Simulation summary

compound  symmetry  method  result
rhombohedral hafnium nitride iodide  R3̄m  HSE06 + spin-orbit coupling  undoped Seebeck coefficient (a, 900 K) 134 μV/K; undoped Seebeck coefficient (c, 900 K) 462 μV/K
NdFe3(BO3)4  R32  r2SCAN+U  isochoric specific heat at 298 K 0.579 J/(g K)